Simulation summary

Q: What does LDA give for tetragonal Au3Mn2 (space group No. 139)?
A: The cell volume per atom is 16 Å³ per atom.

Task: estimate the PET-OMat-S (machine-learned potential) result for cubic SnAu4Sr (space group No. 216) (remark: without LO-TO splitting).
Answer: top zone-centre optical mode 168 cm-1

Q: What does PBEsol+D3(BJ) give for triclinic C7H16F3NO3S (space group No. 2) (at 2 GPa)?
A: The calculated bandgap energy is 6.4 eV.

Task: estimate the PBEsol result for monoclinic SnHgLi2SSe3 (space group No. 8).
Answer: formation energy per atom -0.7 eV/atom

Q: What does OFR2 give for orthorhombic Pd3Ba2O5 (space group No. 65) (at 10 GPa)?
A: The mean density of states in a window of roughly ±0.2 eV centred on EF is 0.568 states/eV per atom.

Task: estimate the PBEsol result for orthorhombic Sn2CoCu4Ag (space group No. 25) (-1% biaxial strain in the (010) plane).
Answer: direction-averaged in-plane stress σip (positive for tension) -1.973 GPa

Q: What does rVV10 give for triclinic C20H20S2 (space group No. 2) (at 0.5 GPa) (remark: doubtful: it relaxed to a cell whose proportions differ from the given one's by over 8%)?
A: The electron effective mass m* is 2.02 m_0.

Task: estimate the LDA result for tetragonal Al4RhLaSi2 (space group No. 123).
Answer: cell volume per atom 17 Å³ per atom

Task: estimate the SG4 result for rhombohedral Ga2In5Sb7 (space group No. 160).
Answer: formation energy per atom 0.0 eV/atom

Task: estimate the PBEsol result for monoclinic Ge3STe2 (space group No. 8).
Answer: formation energy per atom -0.1 eV/atom

Q: What does MACE-MPA-0 (machine-learned potential) give for PdSe2 (space group Pa-3) (-1% uniaxial strain along [010])?
A: The strain energy is 0.483 meV atom⁻¹ and the uniaxial stress (tension positive) is -0.761 GPa.

Q: What does r2SCAN+D3(BJ) give for C2H6Zn (space group P21/c)?
A: The calculated bandgap energy is 4.7 eV.

Q: What does LDA give for Pt2Cu4Al (space group C2/m) (remark: doubtful: it includes the strain energy of another functional's geometry)?
A: The formation energy per atom is -0.3 eV/atom.

Task: estimate the PBEsol result for monoclinic AgRu5Ta4 (space group No. 12).
Answer: ΘD (elastic) 339.5 K

Q: What does r2SCAN+D3(BJ) give for monoclinic Bi2SrO4 (space group No. 12) (at 2 GPa)?
A: The maximum distance from O to its first-shell neighbors is 2.274 angstrom and the dilatation ΔV/V is -5.498 %.

Task: estimate the PBEsol result for rhombohedral Au2Cu2AgPd3 (space group No. 160).
Answer: mean density of states in a window of roughly ±0.2 eV centred on EF 0.383 states/eV per atom